First-principles data

Within Boltzmann equation in PET-OMat, on a structure that the potential relaxed and DFT didn't, hafnium(IV) oxide [Pbcn] (temperature: 300) is found to have a proportion of lattice thermal conductivity due to interband phonon tunnelling at 300 K (Boltzmann transport, machine-learned interatomic potential) of 2.64 %, a 4ph share of the total scattering rate of heat-carrying phonons at 300 K (phonon BTE with an ML potential) of 3.9 %, a phonon mean free path at which the normalized cumulative κL reaches 0.5 (BTE with an MLFF, T = 300 K) of 38.9 nm, a BTE-calculated a-axis lattice thermal conductivity κL at T = 300 K using a machine learning potential (MLP) of 13.16 W/m-K, a lattice contribution to the thermal conductivity along b at 300 K (Boltzmann transport, ML interatomic potential) of 8.57 W/m-K and a κph ∥ c (300 K, BTE, ML potential) of 14.35 W/m-K. As measured, HfO2 (phase not stated) has a thermal conductivity of 1.1 W/(m K) (298 K).
Fe2VSi [Fm-3m] was studied in r²SCAN, where its calculated bandgap equals 0.00 eV.
Within rev-vdW-DF2, BiCa [P6₃/mmc] is found to have a volume of 33.6 Å3/atom.
Al₂FeSi [P4₂/mnm] was studied in r²SCAN, where its largest atom-resolved magnetic moment equals 0.92 μB, its μ_0M_s equals 0.18 T, its magnitude of the spin polarisation of the Fermi-level density of states equals 38 % and its magnetic energy difference ΔE = E_other − EFM (lowest-energy other order) equals 26 meV per magnetic atom.